compound & space group & system & theory & remark & result \\
\hline
La$_4$SnGe$_3$ & Cm, #8 & biaxial ε$_∥$ = -2%, (010) plane & DFT-r2SCAN & - & longest Sn–X distance (X = first-shell neighbor) 2.858 Å; lattice strain perpendicular to the (010) planes 1.496 % \\
NaRb$_2$N & C2, #5 & - & DFT-PBEsol & - & volume per atom 29.2 A^3/atom \\
Cd4In6O12Te & I-43m & - & SevenNet-0 (machine-learned potential) & - & shear modulus (VRH average) 15.01 GPa; modulus of elasticity (Hill average) 42.01 GPa; stiffness matrix element C11 85.28 GPa; stiffness matrix element C12 61.95 GPa; stiffness matrix element C44 17.76 GPa; maximum phonon frequency at Γ (simulation cell) 581.9 1/cm \\
CaSnN2 & I-42d, no. 122 & - & PET-OMat-S (machine-learned potential) & doubtful: it relaxed to a cell whose proportions differ from the given one's by over 8% & lowest q = 0 optical phonon frequency ν$_{opt}$ (minus sign if imaginary) 156.9 1/cm \\